Computed values

* CoCp(CO)2 adsorbed on amorphous SiO2 with 4.1 Si-CH3 per nm², coverage 0.69 per nm², intact: HSE06-D3//r²SCAN+rVV10 (remark: not checked against measurements; one small patch, and a learned potential made the glass) adsorption energy E_ads (negative = exothermic) -0.74 eV
* SiH3N(CH3)2 adsorbed on Si-terminated C54-TiSi2(111): r²SCAN+rVV10//rev-vdW-DF2 (remark: the same calculation in rev-vdW-DF2 missed its lab check; some starts fell apart, so it may be short-lived) E_ads (negative if bound) -1.10 eV, energy of formation from CH₄(g), NH₃(g), SiH₄(g) and H₂(g) 0.75 eV
* H₂S on the 2×1 Si(100) surface, each dimer half NH₂- and half H-terminated, with the NH₂ ends all on one side of the row, 0.85 intact molecules per nm²: RPA@PBEsol//r²SCAN+rVV10 (remark: not checked against measurements) adsorption energy E_ads (negative = exothermic) -0.22 eV
* butanal adsorbed on bare Ru(0001), coverage 0.99 per nm², intact: rev-vdW-DF2 (remark: the same calculation in r2SCAN+rVV10 missed its lab check) adsorption energy E_ads (negative = exothermic) -1.39 eV
* atomic fluorine adsorbate on unpassivated ZrN(100), surface concentration 0.73E14 cm-2: RPBE (remark: the same calculation in r2SCAN+rVV10 missed its lab check; the program warned about an electronic state) adsorption energy E_ads (negative = exothermic) -5.77 eV, adsorption energy relative to ½ F₂ -4.79 eV
* CH₂CHCCH(ads) on CoSi₂(110) with Co/Si termination: RPBE//rev-vdW-DF2 (remark: the same calculation in rev-vdW-DF2 missed its lab check) E_ads (negative if bound) -1.72 eV, formation energy relative to CH₄(g) and H₂(g) 5.40 eV
* pyridine adsorbed on bare rutile SnO2(110), 0.78 intact molecules per nm²: ωB97M-V//r²SCAN+rVV10 (remark: depends on the slab's thickness) adsorption energy E_ads (negative = exothermic) -2.14 eV
* aniline adsorbed on bare TiN(111), ending in Ti, coverage 1.08 per nm², intact: r²SCAN+rVV10 (remark: this method missed its lab check; the slab's magnetism is unchecked; the slab's magnetism is probably much exaggerated) adsorption energy E_ads (negative = exothermic) -4.36 eV
* Mo(NMe2)4 adsorbed on bare θ-TaN(0001), ending in Ta, 1.12 intact molecules per nm²: rev-vdW-DF2 (remark: the same calculation in r2SCAN+rVV10 missed its lab check; partly dissociated, with a bond stretched by over 18%; the surface is metastable, as it has a lower form; at best metastable, as a reacted form is lower in r2SCAN+rVV10) adsorption energy E_ads (negative = exothermic) -4.21 eV
* Zr(NMe2)4 adsorbed on bare Mo(110), coverage 0.89 per nm², intact: rev-vdW-DF2 (remark: the same calculation in r2SCAN+rVV10 missed its lab check) adsorption energy E_ads (negative = exothermic) -3.42 eV
* AlMe3 adsorbed on chlorinated α-Al2O3(0001), with 5.1 terminal Cl and 5.1 bridging OH per nm², 0.73 intact molecules per nm²: rev-vdW-DF2//r²SCAN+rVV10 (remark: not checked against measurements; counts from the monomer, though the vapour can be largely dimers; at best metastable, as a reacted form is lower in r2SCAN+rVV10) adsorption energy E_ads (negative = exothermic) -0.44 eV
* RuCp2 adsorbed on β-Si3N4(0001) with 6.0 OH and 6.0 NH per nm², 0.67 intact molecules per nm²: RPBE-D3//r²SCAN+rVV10 (remark: not checked against measurements; the surface is metastable, as it has a lower form) adsorption energy E_ads (negative = exothermic) -0.58 eV
* CH3COOH* on bare RuO₂(110), 0.85 intact molecules per nm²: r²SCAN+rVV10 (remark: this method missed its lab check; the slab's magnetism is unchecked; the slab's magnetism is probably much exaggerated; at best metastable, as a reacted form is lower in r2SCAN+rVV10) adsorption energy E_ads (negative = exothermic) -1.83 eV
* HI on an initially clean (110) surface of NiAl, 1.08 intact molecules per nm²: rev-vdW-DF2 (remark: the same calculation in r2SCAN+rVV10 missed its lab check; at best metastable, as a reacted form is lower in r2SCAN+rVV10) adsorption energy E_ads (negative = exothermic) -0.36 eV
* GaMe3 adsorbed on a free monolayer of WSe2, coverage 0.66 per nm², intact: rev-vdW-DF2//r²SCAN+rVV10 (remark: not checked against measurements) adsorption energy E_ads (negative = exothermic) -0.45 eV
* CH2C(OH)CHCO adsorbed on Ni(111): optB88-vdW//rev-vdW-DF2 (remark: the same calculation in rev-vdW-DF2 missed its lab check) E_ads (negative if bound) -2.32 eV, formation energy relative to CH₄(g), H₂O(g) and H₂(g) 4.58 eV
* SiCl₄ on hydroxylated monoclinic HfO₂(001) with 7.6 bridging OH per nm², 0.95 intact molecules per nm²: RPBE-D3//r²SCAN+rVV10 (remark: not checked against measurements) adsorption energy E_ads (negative = exothermic) -1.08 eV
* Ir(211) with adsorbed CH₃CH₂CH₂CH₃: optB88-vdW//rev-vdW-DF2 (remark: the same calculation in rev-vdW-DF2 missed its lab check) E_ads (negative if bound) -0.76 eV, formation energy relative to CH₄(g) and H₂(g) 1.20 eV
* atomic F adsorbed on Si-terminated ZrSi2(021) (axes c < a < b): rev-vdW-DF2 (remark: this method missed its lab check) E_ads (negative if bound) -5.38 eV, formation energy relative to HF(g) and H₂(g) -1.48 eV
* NH₂ adsorbed on a free-standing hexagonal BN monolayer, 0.74 intact molecules per nm²: HSE06-D3//r²SCAN+rVV10 (remark: not checked against measurements) adsorption energy E_ads (negative = exothermic) -0.13 eV
* Rh(acac)(CO)2 adsorbed on Rh(111) precovered with 23.5 B per nm², 1.57 nm² cell, acac: acetylacetonate: r²SCAN+rVV10//rev-vdW-DF2 (remark: the same calculation in rev-vdW-DF2 missed its lab check on clean surfaces; the surface itself rearranges; the layer has a lower arrangement that the search missed; the search may have missed a lower arrangement of the layer; the slab's lower magnetic state isn't used) E_ads (negative if bound) -4.03 eV, shift in adsorption energy vs. the clean surface (positive if weaker) -0.08 eV
* C2H6 adsorbed on bare monoclinic ZrO2(-111), coverage 0.75 per nm², intact: rev-vdW-DF2//r²SCAN+rVV10 adsorption energy E_ads (negative = exothermic) -0.32 eV
* SiCl4 adsorbed on bare Ge(111), with adatoms and rest atoms (2×2), coverage 0.60 per nm², intact: RPBE-D3//r²SCAN+rVV10 (remark: the same calculation in r2SCAN+rVV10 missed its lab check; at best metastable, as a reacted form is lower in r2SCAN+rVV10) adsorption energy E_ads (negative = exothermic) -0.45 eV
* SiCl₃CH₃(ads) on NiSi(111) with Ni/Si termination: rev-vdW-DF2 (remark: this method missed its lab check) E_ads (negative if bound) -0.45 eV, energy of formation from CH₄(g), SiH₄(g), HCl(g) and H₂(g) -2.83 eV